At the SevenNet-l3i5 (machine-learned potential) level, a neutral Ge vacancy (site 5 of 8) in SnSi7Ge8 in Pm (32-atom cell, from the pure elements) shows a formation energy of 1.92 eV. At the r²SCAN level, the Al_{i}[0] defect in orthorhombic Ga3AlP4 in No. 38 (32-atom simulation cell, with respect to the elemental phases) (remark: doubtful: it includes the strain energy of another functional's geometry) shows a formation energy of 3.48 eV. According to GGA-PBE, the v_{Hf}[0] defect in hexagonal HfZrN2 in No. 187 (36-atom simulation cell, with respect to the elemental phases) has a formation energy of 3.77 eV. According to GGA-PBEsol, the Sb_{Al}[0] defect (next to 1 As and 3 Sb) in monoclinic Al3AsSb2 in No. 8 (30-atom simulation cell, with respect to the elemental phases) (remark: doubtful) has a formation energy of 1.81 eV. At the GGA-PBE level, the v_{Hg}[0] defect in hexagonal Mg5Hg3 in No. 193 (32-atom supercell, Hg-rich conditions) shows a formation energy of 1.08 eV. At the rVV10 level, a neutral Se-on-W antisite in WMoSSe3 in P3m1 (24-atom cell, from the pure elements) (remark: doubtful: it includes the strain energy of another functional's geometry) shows a formation energy of 5.45 eV. At the GGA-PBE level, the v_{Sb}[0] defect in a sheet of BiSbSeTe2 (20-atom simulation cell, with respect to the elemental phases) (remark: doubtful: the cell, or its vacuum, may be too small for this result) shows a formation energy of 1.64 eV. At the PW91 level, the H_{i}[0] defect in rhombohedral InGaO3 in No. 155 (40-atom simulation cell, with respect to the elemental phases) (remark: doubtful: it includes the strain energy of another functional's geometry) shows a formation energy of 1.25 eV. According to GGA-PBEsol, the v_{Cd}[0] defect (site 1 of 4) in monoclinic Cd4SSe3 in No. 8 (32-atom simulation cell, with respect to the elemental phases) has a formation energy of 3.42 eV. At the r²SCAN+D3(BJ) level, a neutral Al vacancy (6-fold site) in Cu2Al3 in P-3m1 (45-atom cell, Al-rich) (remark: doubtful) shows a formation energy of 0.46 eV. According to MACE-MPA-0 (machine-learned potential), a neutral Te vacancy (next to 3 Bi and 3 Ge) in a sheet of GeBi2Te4 (under +3% of biaxial strain in its plane, 28-atom cell, from the pure elements) has a formation energy of 1.57 eV. At the r²SCAN level, a neutral Al-on-Ga antisite in GaAlP2 in R3m (28-atom cell, from the pure elements) (remark: doubtful: it includes the strain energy of another functional's geometry) shows a formation energy of -0.49 eV. According to PET-OMat-S (machine-learned potential), the v_{Si}[0] defect (site 6 of 7) in triclinic CSi7 in No. 1 (biaxially strained by -0.75% in the ordered crystal's own (001) plane, supercell of 32 atoms, carbon-rich) has a formation energy of 2.37 eV. According to AM05, the v_{Si}[0] defect (site 3 of 5) in orthorhombic SnSi7 in No. 25 (32-atom supercell, Si-rich conditions) (remark: doubtful: it includes the strain energy of another functional's geometry) has a formation energy of 3.77 eV. At the PW91 level, the v_{K}[0] defect (next to 6 Cl) in hexagonal K3Cl2Br in No. 187 (24-atom simulation cell, with respect to the elemental phases) (remark: doubtful: it includes the strain energy of another functional's geometry) shows a formation energy of 4.65 eV. At the PET-OMAD-S (machine-learned potential) level, the Mo_{Ge}[0] defect (next to 3 Ge, 3 Mo, 2 Si and 2 W) in monoclinic W2MoGe2Si4 in No. 8 (27-atom simulation cell, with respect to the elemental phases) shows a formation energy of 2.04 eV. According to GGA-PBE, the v_{Bi}[0] defect in a sheet of BiSbTe3 (20-atom simulation cell, with respect to the elemental phases) has a formation energy of 1.97 eV. At the PBE+D3(BJ) level, the v_{C}[0] defect (next to 2 Ge and 1 Sn) in a sheet of SnGeC2 (32-atom simulation cell, with respect to the elemental phases) (remark: doubtful: it includes the strain energy of another functional's geometry) shows a formation energy of 0.04 eV. At the GGA-PBE level, the v_{Al}[0] defect in cubic yttrium dialuminide in No. 227 (24-atom supercell, Y-rich conditions) (remark: doubtful: it includes the strain energy of another functional's geometry) shows a formation energy of 1.26 eV. According to MACE-MPA-0 (machine-learned potential), the v_{Ge}[0] defect (site 4 of 5) in trigonal germanium carbide in No. 156 (30-atom supercell, C-rich conditions) has a formation energy of 5.59 eV. At the rev-vdW-DF2 level, the v_{Si}[0] defect (next to 2 Ge, 2 Si and 8 Ti) in orthorhombic Ti4Si3Ge in No. 69 (32-atom simulation cell, with respect to the elemental phases) (remark: doubtful: it includes the strain energy of another functional's geometry) shows a formation energy of 1.98 eV. According to MACE-MPA-0+D3(BJ) (machine-learned potential), the Cu_{i}[0] defect in trigonal Hf3S4Se2 in No. 164 (36-atom simulation cell, with respect to the elemental phases) has a formation energy of -0.03 eV. According to r²SCAN, the Sb_{Pt}[0] defect in pyrite-type platinum diantimonide in No. 205 (24-atom supercell, Sb-rich conditions) has a formation energy of 1.59 eV. According to r²SCAN+SOC, the W_{Mo}[0] defect (site 3 of 3) in monoclinic W3Mo5N8 in No. 8 (32-atom simulation cell, with respect to the elemental phases) (remark: doubtful: it includes the strain energy of another functional's geometry) has a formation energy of 0.57 eV. According to GGA-PBE, the v_{N}[0] defect (site 1 of 6) in trigonal Hf3ZrNb2N6 in No. 156 (36-atom simulation cell, with respect to the elemental phases) has a formation energy of 3.24 eV. At the r²SCAN+D4 level, the v_{Al}[0] defect (site 2 of 2) in dhcp aluminium (48-atom simulation cell, with respect to the elemental phases) (remark: doubtful) shows a formation energy of 1.12 eV. According to MACE-MPA-0+D3(BJ) (machine-learned potential), the v_{O}[0] defect (site 4 of 6) in monoclinic Li4Cd2SiGeO8 in No. 6 (32-atom simulation cell, with respect to the elemental phases) has a formation energy of 4.20 eV. According to SevenNet-0 (machine-learned potential), a neutral Ga interstitial in MnGa4 in Im-3m (30-atom cell, Mn-rich) has a formation energy of 0.52 eV. According to GGA-PBEsol, the v_{Te}[0] defect (site 5 of 5) in triclinic Sb4SeTe5 in No. 1 (30-atom simulation cell, with respect to the elemental phases) (remark: doubtful: it includes the strain energy of another functional's geometry) has a formation energy of 1.71 eV. At the r²SCAN+D4 level, the Bi_{Te}[0] defect (site 3 of 4) in monoclinic BiSb3S2Te4 in No. 8 (30-atom simulation cell, with respect to the elemental phases) shows a formation energy of 1.07 eV. According to MACE-MPA-0 (machine-learned potential), the v_{O}[0] defect (site 2 of 2) in orthorhombic lanthanum aluminum oxide in No. 74 (40-atom simulation cell, with respect to the elemental phases) has a formation energy of 6.19 eV. According to PBE+D3(BJ), the Te_{Bi}[0] defect in triclinic Bi2Sb2Se3Te3 in No. 2 (30-atom simulation cell, with respect to the elemental phases) has a formation energy of 1.31 eV.